Calculated properties

At the r2SCAN+rVV10 level, tetragonal Ba2Nb5O9 (P4/mmm) shows a rigidity modulus of 119 GPa and a tensile modulus of 298 GPa.
At the r2SCAN level, orthorhombic PbMg2O4 (Imma) shows a rigidity modulus of 64 GPa and a tensile modulus of 164 GPa.
At the r2SCAN+rVV10 level, Ga3Te2Se (Cmcm) shows a rigidity modulus of 17 GPa and a tensile modulus of 43 GPa.
At the r2SCAN level, AgAsTeO6 (P-31c) shows a rigidity modulus of 33 GPa and a tensile modulus of 88 GPa.
According to r2SCAN, monoclinic Hf2Rh5PtB (Cm) has a rigidity modulus of 81 GPa and a tensile modulus of 218 GPa.
According to r2SCAN+rVV10, orthorhombic Rb4Pd (Cmcm) has a rigidity modulus of 2 GPa and a tensile modulus of 6 GPa.
According to r2SCAN, tetragonal TlAgO2 (I4/mmm) has a rigidity modulus of 16 GPa and a tensile modulus of 46 GPa.
According to r2SCAN, ReIrGeSi2 (Pbcn) has a rigidity modulus of 123 GPa and a tensile modulus of 312 GPa.
At the r2SCAN level, rhombohedral Zr8Re (R-3) shows a rigidity modulus of 16 GPa and a tensile modulus of 45 GPa.
At the PBEsol level, tetragonal La2YMg2 (I4/mmm) shows a rigidity modulus of 20 GPa and a tensile modulus of 51 GPa.
According to r2SCAN+U, orthorhombic Ca2FeOsO6 (Pca21) has a rigidity modulus of 82 GPa and a tensile modulus of 212 GPa.
According to r2SCAN, ScHf7Os8 (P4/mmm) has a rigidity modulus of 126 GPa and a tensile modulus of 319 GPa.
At the r2SCAN level, cubic Sc7Se8 (Fm-3m) shows a rigidity modulus of 50 GPa and a tensile modulus of 124 GPa.
According to r2SCAN, trigonal Hf3C2N (P-3m1) has a rigidity modulus of 202 GPa and a tensile modulus of 479 GPa.
According to r2SCAN, BiAlCl6 (R3) has a rigidity modulus of 6 GPa and a tensile modulus of 14 GPa.
According to r2SCAN+D4, Bi6PoTe2 (P-3m1) has a rigidity modulus of 24 GPa and a tensile modulus of 58 GPa.
At the r2SCAN level, trigonal GeSi2O6 (P32) shows a rigidity modulus of 38 GPa and a tensile modulus of 87 GPa.
At the r2SCAN level, hexagonal Ti2Ta2PtC3 (P63/mmc) shows a rigidity modulus of 134 GPa and a tensile modulus of 344 GPa.
According to r2SCAN, V2BC (Cmcm) has a rigidity modulus of 194 GPa and a tensile modulus of 474 GPa.
At the PBEsol level, orthorhombic Ti3V5Al (Imm2) shows a rigidity modulus of 41 GPa and a tensile modulus of 112 GPa.
According to r2SCAN+rVV10, triclinic Ca2Ge3Cl2F12 (P1) has a rigidity modulus of 13 GPa and a tensile modulus of 33 GPa.
According to r2SCAN, orthorhombic CsRbHfWO3(BO3)2 (Pna21) has a rigidity modulus of 67 GPa and a tensile modulus of 174 GPa.
At the r2SCAN+rVV10 level, orthorhombic Sn2SbTe2 (Pmn21) shows a rigidity modulus of 25 GPa and a tensile modulus of 61 GPa.
At the r2SCAN+rVV10 level, orthorhombic LiInSb4 (F222) shows a rigidity modulus of 11 GPa and a tensile modulus of 30 GPa.
According to r2SCAN, tetragonal Gd3Mg2AlSi2O12 (I41/acd) has a rigidity modulus of 92 GPa and a tensile modulus of 233 GPa.
At the r2SCAN level, hexagonal Mg2HfAlB8 (P6/mmm) shows a rigidity modulus of 140 GPa and a tensile modulus of 334 GPa.
According to r2SCAN+rVV10, zeta-divanadium pentoxide (C2/m) has a rigidity modulus of 40 GPa and a tensile modulus of 101 GPa.
According to r2SCAN+rVV10, 2H-molybdenum(IV) telluride has a rigidity modulus of 30 GPa and a tensile modulus of 71 GPa.
According to r2SCAN+rVV10, tetragonal AlTa2O6 (P42/mnm) has a rigidity modulus of 130 GPa and a tensile modulus of 336 GPa.
At the r2SCAN level, monoclinic Ni4SiB (Pm) shows a rigidity modulus of 83 GPa and a tensile modulus of 222 GPa.
At the PBEsol level, cubic Li16Cu32GaGe3Si12 (Im-3m) shows a rigidity modulus of 56 GPa and a tensile modulus of 144 GPa.
At the r2SCAN level, tetragonal CaIrSi3 (I4mm) shows a rigidity modulus of 47 GPa and a tensile modulus of 124 GPa.